DFT results

The removal of one surface atom as SiF2(g) on Si(110), with one H on each top Si atom, after adsorbing 4.8 HF per nm² (1.25 nm² cell) was studied in HSE06//r2SCAN+rVV10 (remark: not checked against measurements; a rebuilt layer, which a real surface needn't reach; an upper bound), where its ΔE$_{removal}$ at the most favorable site found, with any ligands drawn from the surface equals 1.80 eV. The removal of one surface atom as ZnCl2(g) on initially bare amorphous InGaZnO4, after replacing 1.7 O per nm² by 2 Cl each (1.16 nm² cell) was studied in r2SCAN+rVV10 (remark: not checked against measurements; an upper bound; one patch of a glass that a learned potential made), where its ΔE$_{removal}$ at the most favorable site found, with any ligands drawn from the surface equals 3.38 eV. The removal of one surface atom as Al(g) on aluminum (111) surface, bare before adsorption, with 10.9 × 10¹⁴ S atoms/cm² adsorbed (surface area of 0.83 nm² per cell) was studied in rev-vdW-DF2//r2SCAN+rVV10 (remark: not checked against measurements; a rebuilt layer, which a real surface needn't reach; an upper bound), where its ΔE$_{removal}$ at the most favorable site found, with any ligands drawn from the surface equals 4.00 eV. Within rev-vdW-DF2//r2SCAN+rVV10, the removal of one surface atom as GeH(g) on germanium (100) surface, initially bare with p(2×2) buckled dimers, with 3.1 × 10¹⁴ H atoms/cm² adsorbed (surface area of 1.28 nm² per cell) (remark: not checked against measurements; an upper bound) is found to have a ΔE$_{removal}$ at the most favorable site found, with any ligands drawn from the surface of 4.59 eV.